Computed values

## Pd3Ni4Ge4 (palladium nickel germanide) in Imm2
r2SCAN+SOC results
DOS near EF (about ±0.4 eV): 0.407 states/eV per atom

## NbNi9Si2 (niobium nickel silicide) in P4/mmm
N12 results
DOS near EF (about ±0.4 eV): 0.519 states/eV per atom

## intermetallic Nb3Mo4 in R3m
r2SCAN+SOC results
DOS near EF (about ±0.4 eV): 0.547 states/eV per atom

## ordered Sc3.5Ga1.5N in Cmmm
r2SCAN+SOC results
DOS near EF (about ±0.4 eV): 0.438 states/eV per atom